Calculations on an O atom (bonded to 2 In and 1 Ga; 3.42 Å from the defect) at an O vacancy holding two H (charge +2; as one H on metal and a hydroxyl; the missing O was bonded to 1 In and 2 Ga; nearest metals Ga at 1.9 Å, Ga at 2.1 Å, In at 2.3 Å, Zn at 2.9 Å and Zn at 3.1 Å) in amorphous InGaZnO4 with DFT (r2SCAN) (remark: not checked against measurements; a learned potential made the glass; includes a lasting rearrangement of the glass; without the cell's charged background, about 0.2 eV higher per unit of positive charge; with the core hole its sign may differ) yield an initial-state O 1s core-level shift (CLS) from the mean O binding energy in the defect-free film of -0.21 eV and an initial-state chemical shift of the O 1s XPS binding energy from the same atom's defect-free value of 0.37 eV. With DFT (r2SCAN), we obtain for an O atom (bonded to 3 Ga; 3.57 Å from the defect) at an O vacancy holding two H (charge +2; as one H on metal and a hydroxyl; the missing O was bonded to 1 In and 2 Ga; nearest metals Ga at 1.6 Å, Ga at 2.0 Å, In at 2.6 Å, Ga at 3.2 Å and Ga at 3.3 Å) in amorphous In-Ga-Zn oxide (In:Ga:Zn = 1:4:1) (remark: not checked against measurements; a learned potential made the glass; without the cell's charged background, about 0.2 eV higher per unit of positive charge; with the core hole its sign may differ) an initial-state O 1s core-level shift (CLS) from the mean O binding energy in the defect-free film of -0.79 eV and an initial-state chemical shift of the O 1s XPS binding energy from the same atom's defect-free value of 0.07 eV. Calculations on an O atom (bonded to 1 In and 3 Zn; 2.54 Å from the defect) at interstitial H (charge -1; as H on metal; nearest metals Zn at 1.6 Å, In at 2.1 Å, Zn at 2.6 Å, Zn at 2.7 Å and Zn at 3.1 Å) in a-InGaZnO (In:Ga:Zn = 3:1:2) with DFT (r2SCAN) (remark: not checked against measurements; a learned potential made the glass; usually not the lowest form at this charge; without the cell's charged background, about 0.2 eV higher per unit of positive charge; with the core hole its sign may differ) yield an initial-state O 1s core-level shift (CLS) from the mean O binding energy in the defect-free film of -0.24 eV and an initial-state chemical shift of the O 1s XPS binding energy from the same atom's defect-free value of 0.07 eV. With DFT (r2SCAN), we obtain for an O atom (bonded to 3 In and 1 Ga; 3.12 Å from the defect) at an O vacancy holding one H (charge -1; as H on metal; the missing O was bonded to 2 In and 1 Ga; nearest metals Ga at 2.0 Å, In at 2.7 Å, In at 3.0 Å, In at 3.1 Å and In at 3.4 Å) in a-InGaZnO (In:Ga:Zn = 10:1:1) (remark: not checked against measurements; a learned potential made the glass; it may ionize in a larger cell; metals trap two of the electrons, and in HSE06 such forms are almost never as stable as charge +1; includes a lasting rearrangement of the glass; without the cell's charged background, about 0.2 eV higher per unit of positive charge; with the core hole its sign may differ) an initial-state O 1s core-level shift (CLS) from the mean O binding energy in the defect-free film of 0.42 eV and an initial-state chemical shift of the O 1s XPS binding energy from the same atom's defect-free value of 0.20 eV. Calculations on an O atom (bonded to 3 Ga; 3.69 Å from the defect) at an O vacancy (charge +2; the missing O was bonded to 2 Ga and 2 Zn; nearest metals Ga at 2.2 Å, Ga at 2.4 Å, Zn at 2.5 Å, Zn at 2.7 Å and Ga at 3.0 Å) in Ga-Zn-O in the amorphous phase (Ga:Zn at. ratio 5:1) with DFT (r2SCAN) (remark: not checked against measurements; a learned potential made the glass; includes a lasting rearrangement of the glass; without the cell's charged background, about 0.2 eV higher per unit of positive charge; with the core hole its sign may differ) yield an initial-state O 1s core-level shift (CLS) from the mean O binding energy in the defect-free film of 0.57 eV and an initial-state chemical shift of the O 1s XPS binding energy from the same atom's defect-free value of 0.41 eV. Calculations on an O atom (bonded to 3 In; 2.70 Å from the defect) at interstitial H (charge +1; as a hydroxyl; nearest metals In at 2.6 Å, In at 2.6 Å, In at 2.9 Å, In at 3.0 Å and In at 3.2 Å) in In2O3 in the amorphous phase with DFT (r2SCAN) (remark: not checked against measurements; a learned potential made the glass; without the cell's charged background, about 0.2 eV higher per unit of positive charge; with the core hole its sign may differ) yield an initial-state O 1s core-level shift (CLS) from the mean O binding energy in the defect-free film of -0.17 eV and an initial-state chemical shift of the O 1s XPS binding energy from the same atom's defect-free value of -0.12 eV. Calculations on an O atom (bonded to 1 In and 2 Ga; to 1 In, 2 Ga and 1 Zn without the defect; 1.90 Å from the defect) at interstitial H (charge +1; as a hydroxyl; nearest metals Ga at 2.4 Å, In at 2.6 Å, In at 2.7 Å, In at 2.9 Å and In at 3.0 Å) in a-InGaZnO (In:Ga:Zn = 1:2:1) with DFT (r2SCAN) (remark: not checked against measurements; a learned potential made the glass; without the cell's charged background, about 0.2 eV higher per unit of positive charge; with the core hole its sign may differ) yield an initial-state O 1s core-level shift (CLS) from the mean O binding energy in the defect-free film of 0.06 eV and an initial-state chemical shift of the O 1s XPS binding energy from the same atom's defect-free value of 0.00 eV. With DFT (r2SCAN), we obtain for an O atom (bonded to 1 In, 1 Ga and 2 Zn; 3.99 Å from the defect) at an O vacancy holding one H (charge -1; as H on metal; the missing O was bonded to 3 In and 1 Zn; nearest metals In at 2.2 Å, In at 2.2 Å, Zn at 2.3 Å, In at 2.3 Å and Ga at 3.2 Å) in a-InGaZnO (In:Ga:Zn = 4:2:3) (remark: not checked against measurements; a learned potential made the glass; it may ionize in a larger cell; metals trap two of the electrons, and in HSE06 such forms are almost never as stable as charge +1; without the cell's charged background, about 0.2 eV higher per unit of positive charge; with the core hole its sign may differ) an initial-state O 1s core-level shift (CLS) from the mean O binding energy in the defect-free film of 0.17 eV and an initial-state chemical shift of the O 1s XPS binding energy from the same atom's defect-free value of -0.72 eV. With DFT (r2SCAN), we obtain for an O atom (bonded to 2 In and 1 Zn; 3.42 Å from the defect) at an O vacancy (charge 0; the missing O was bonded to 3 In and 1 Zn; nearest metals In at 2.0 Å, In at 2.4 Å, Zn at 2.6 Å, In at 2.8 Å and Zn at 3.4 Å) in In-Zn-O in the amorphous phase (In:Zn at. ratio 1:1) (remark: not checked against measurements; a learned potential made the glass; with the core hole its sign may differ) an initial-state O 1s core-level shift (CLS) from the mean O binding energy in the defect-free film of -0.37 eV and an initial-state chemical shift of the O 1s XPS binding energy from the same atom's defect-free value of -0.29 eV. With DFT (r2SCAN), we obtain for an O atom (bonded to 1 In and 3 Zn; 3.89 Å from the defect) at an O vacancy (charge +2; the missing O was bonded to 1 In, 1 Ga and 2 Zn; nearest metals In at 2.2 Å, Zn at 2.6 Å, Zn at 2.8 Å, Ga at 2.9 Å and Zn at 3.0 Å) in a-InGaZnO (In:Ga:Zn = 5:1:6) (remark: not checked against measurements; a learned potential made the glass; the structure isn't a minimum in HSE06; without the cell's charged background, about 0.2 eV higher per unit of positive charge; with the core hole its sign may differ) an initial-state O 1s core-level shift (CLS) from the mean O binding energy in the defect-free film of 0.23 eV and an initial-state chemical shift of the O 1s XPS binding energy from the same atom's defect-free value of -0.20 eV. With DFT (r2SCAN), we obtain for an O atom (bonded to 4 In; 3.42 Å from the defect) at an O vacancy (charge 0; the missing O was bonded to 3 In and 1 Ga; nearest metals In at 1.8 Å, Ga at 1.9 Å, In at 2.6 Å, In at 3.4 Å and In at 3.6 Å) in amorphous In-Ga-Zn oxide (In:Ga:Zn = 2:1:1) (remark: not checked against measurements; a learned potential made the glass; with the core hole its sign may differ) an initial-state O 1s core-level shift (CLS) from the mean O binding energy in the defect-free film of -0.08 eV and an initial-state chemical shift of the O 1s XPS binding energy from the same atom's defect-free value of -0.02 eV. Calculations on an O atom (bonded to 2 In and 2 Zn; 2.71 Å from the defect) at an O vacancy holding two H (charge +2; as one H on metal and a hydroxyl; the missing O was bonded to 2 In and 2 Zn; nearest metals Zn at 2.0 Å, In at 2.1 Å, In at 2.6 Å, Zn at 3.0 Å and Zn at 3.0 Å) in In-Zn-O in the amorphous phase (In:Zn at. ratio 1:2) with DFT (r2SCAN) (remark: not checked against measurements; a learned potential made the glass; without the cell's charged background, about 0.2 eV higher per unit of positive charge; with the core hole its sign may differ) yield an initial-state O 1s core-level shift (CLS) from the mean O binding energy in the defect-free film of 0.86 eV and an initial-state chemical shift of the O 1s XPS binding energy from the same atom's defect-free value of 0.10 eV. Calculations on an O atom (bonded to 2 In, 1 Ga and 1 Zn; 2.69 Å from the defect) at interstitial H (charge +1; as a hydroxyl; nearest metals In at 2.5 Å, In at 2.6 Å, Zn at 2.7 Å, In at 2.8 Å and Zn at 2.8 Å) in a-InGaZnO (In:Ga:Zn = 1:1:2) with DFT (r2SCAN) (remark: not checked against measurements; a learned potential made the glass; without the cell's charged background, about 0.2 eV higher per unit of positive charge; with the core hole its sign may differ) yield an initial-state O 1s core-level shift (CLS) from the mean O binding energy in the defect-free film of 0.37 eV and an initial-state chemical shift of the O 1s XPS binding energy from the same atom's defect-free value of 0.24 eV. Calculations on an O atom (bonded to 2 In and 1 Zn; 2.90 Å from the defect) at an O vacancy (charge 0; the missing O was bonded to 3 In and 1 Zn; nearest metals In at 1.7 Å, Zn at 1.8 Å, In at 2.2 Å, In at 3.0 Å and In at 3.3 Å) in amorphous In-Zn oxide (In:Zn = 2:1) with DFT (r2SCAN) (remark: not checked against measurements; a learned potential made the glass; it may ionize in a larger cell; with the core hole its sign may differ) yield an initial-state O 1s core-level shift (CLS) from the mean O binding energy in the defect-free film of 0.30 eV and an initial-state chemical shift of the O 1s XPS binding energy from the same atom's defect-free value of 0.23 eV. With DFT (r2SCAN), we obtain for an O atom (bonded to 3 Ga; 3.50 Å from the defect) at interstitial H (charge -1; as a hydroxyl; nearest metals Zn at 2.5 Å, Ga at 2.6 Å, Zn at 2.6 Å, Zn at 2.6 Å and Zn at 2.6 Å) in Ga-Zn-O in the amorphous phase (Ga:Zn at. ratio 1:1) (remark: not checked against measurements; a learned potential made the glass; it may ionize in a larger cell; metals trap two of the electrons, and in HSE06 such forms are almost never as stable as charge +1; includes a lasting rearrangement of the glass; without the cell's charged background, about 0.2 eV higher per unit of positive charge; with the core hole its sign may differ) an initial-state O 1s core-level shift (CLS) from the mean O binding energy in the defect-free film of 0.90 eV and an initial-state chemical shift of the O 1s XPS binding energy from the same atom's defect-free value of 0.04 eV. With DFT (r2SCAN), we obtain for an O atom (bonded to 3 In; 3.28 Å from the defect) at an O vacancy (charge 0; the missing O was bonded to 2 In, 1 Ga and 1 Zn; nearest metals In at 1.6 Å, In at 2.0 Å, Zn at 2.5 Å, Ga at 2.8 Å and Zn at 3.6 Å) in a-InGaZnO (In:Ga:Zn = 5:1:3) (remark: not checked against measurements; a learned potential made the glass; with the core hole its sign may differ) an initial-state O 1s core-level shift (CLS) from the mean O binding energy in the defect-free film of -0.49 eV and an initial-state chemical shift of the O 1s XPS binding energy from the same atom's defect-free value of -0.07 eV. Calculations on an O atom (bonded to 2 In, 1 Ga and 1 Zn; 2.78 Å from the defect) at interstitial H (charge +1; as a hydroxyl; nearest metals Ga at 2.3 Å, Zn at 2.6 Å, Ga at 2.9 Å, In at 3.1 Å and Ga at 3.2 Å) in a-InGaZnO (In:Ga:Zn = 2:2:1) with DFT (r2SCAN) (remark: not checked against measurements; a learned potential made the glass; includes a lasting rearrangement of the glass; without the cell's charged background, about 0.2 eV higher per unit of positive charge; with the core hole its sign may differ) yield an initial-state O 1s core-level shift (CLS) from the mean O binding energy in the defect-free film of 0.54 eV and an initial-state chemical shift of the O 1s XPS binding energy from the same atom's defect-free value of -0.07 eV. Calculations on an O atom (bonded to 1 In and 2 Ga; 3.17 Å from the defect) at interstitial H (charge +1; as a hydroxyl; nearest metals Zn at 2.5 Å, In at 2.7 Å, Zn at 2.8 Å, Ga at 3.0 Å and Zn at 3.0 Å) in a-InGaZnO (In:Ga:Zn = 1:3:2) with DFT (r2SCAN) (remark: not checked against measurements; a learned potential made the glass; without the cell's charged background, about 0.2 eV higher per unit of positive charge; with the core hole its sign may differ) yield an initial-state O 1s core-level shift (CLS) from the mean O binding energy in the defect-free film of 0.07 eV and an initial-state chemical shift of the O 1s XPS binding energy from the same atom's defect-free value of 0.15 eV. Calculations on an O atom (bonded to 2 Ga and 1 Zn; 2.64 Å from the defect) at an O vacancy holding one H (charge +1; as H on metal; the missing O was bonded to 3 Ga; nearest metals Ga at 1.9 Å, Ga at 2.4 Å, Ga at 2.6 Å, Ga at 3.0 Å and Zn at 3.3 Å) in Ga-Zn-O in the amorphous phase (Ga:Zn at. ratio 2:1) with DFT (r2SCAN) (remark: not checked against measurements; a learned potential made the glass; includes a lasting rearrangement of the glass; without the cell's charged background, about 0.2 eV higher per unit of positive charge; with the core hole its sign may differ) yield an initial-state O 1s core-level shift (CLS) from the mean O binding energy in the defect-free film of -0.31 eV and an initial-state chemical shift of the O 1s XPS binding energy from the same atom's defect-free value of -0.27 eV. With DFT (r2SCAN), we obtain for an O atom (bonded to 4 Zn; 2.86 Å from the defect) at an O vacancy holding one H (charge -1; as H on metal; the missing O was bonded to 1 In, 1 Ga and 2 Zn; nearest metals Zn at 1.6 Å, In at 1.6 Å, Zn at 2.1 Å, Zn at 2.4 Å and Ga at 2.9 Å) in a-InGaZnO (In:Ga:Zn = 1:1:4) (remark: not checked against measurements; a learned potential made the glass; it may ionize in a larger cell; metals trap two of the electrons, and in HSE06 such forms are almost never as stable as charge +1; without the cell's charged background, about 0.2 eV higher per unit of positive charge; with the core hole its sign may differ) an initial-state O 1s core-level shift (CLS) from the mean O binding energy in the defect-free film of 0.21 eV and an initial-state chemical shift of the O 1s XPS binding energy from the same atom's defect-free value of 0.19 eV. With DFT (r2SCAN), we obtain for an O atom (bonded to 3 Ga; 2.67 Å from the defect) at an O vacancy holding one H (charge +1; as H on metal; the missing O was bonded to 4 Ga; nearest metals Ga at 1.8 Å, Ga at 2.1 Å, Ga at 2.2 Å, Ga at 2.3 Å and Ga at 3.4 Å) in Ga2O3 in the amorphous phase (remark: not checked against measurements; a learned potential made the glass; without the cell's charged background, about 0.2 eV higher per unit of positive charge; with the core hole its sign may differ) an initial-state O 1s core-level shift (CLS) from the mean O binding energy in the defect-free film of 0.13 eV and an initial-state chemical shift of the O 1s XPS binding energy from the same atom's defect-free value of 0.20 eV. Calculations on an O atom (bonded to 3 In and 1 Zn; 3.45 Å from the defect) at interstitial H (charge +1; as a hydroxyl; nearest metals Zn at 2.2 Å, Zn at 2.3 Å, In at 2.7 Å, In at 2.7 Å and In at 2.8 Å) in amorphous In-Ga-Zn oxide (In:Ga:Zn = 4:1:1) with DFT (r2SCAN) (remark: not checked against measurements; a learned potential made the glass; includes a lasting rearrangement of the glass; without the cell's charged background, about 0.2 eV higher per unit of positive charge; with the core hole its sign may differ) yield an initial-state O 1s core-level shift (CLS) from the mean O binding energy in the defect-free film of 0.23 eV and an initial-state chemical shift of the O 1s XPS binding energy from the same atom's defect-free value of -0.06 eV. With DFT (r2SCAN), we obtain for an O atom (bonded to 3 Ga and 1 Zn; 3.47 Å from the defect) at an O vacancy (charge +2; the missing O was bonded to 1 In and 2 Ga; nearest metals In at 2.1 Å, Ga at 2.3 Å, Ga at 2.5 Å, Ga at 2.6 Å and Ga at 3.5 Å) in a-InGaZnO (In:Ga:Zn = 2:3:1) (remark: not checked against measurements; a learned potential made the glass; without the cell's charged background, about 0.2 eV higher per unit of positive charge; with the core hole its sign may differ) an initial-state O 1s core-level shift (CLS) from the mean O binding energy in the defect-free film of -0.05 eV and an initial-state chemical shift of the O 1s XPS binding energy from the same atom's defect-free value of -0.44 eV. Calculations on an O atom (bonded to 1 Ga and 3 Zn; 3.95 Å from the defect) at interstitial H (charge -1; as H on metal; nearest metals Zn at 1.6 Å, Zn at 1.8 Å, Ga at 2.8 Å, Ga at 2.9 Å and Ga at 3.1 Å) in Ga-Zn-O in the amorphous phase (Ga:Zn at. ratio 1:2) with DFT (r2SCAN) (remark: not checked against measurements; a learned potential made the glass; usually not the lowest form at this charge; without the cell's charged background, about 0.2 eV higher per unit of positive charge; with the core hole its sign may differ) yield an initial-state O 1s core-level shift (CLS) from the mean O binding energy in the defect-free film of 0.37 eV and an initial-state chemical shift of the O 1s XPS binding energy from the same atom's defect-free value of -0.01 eV.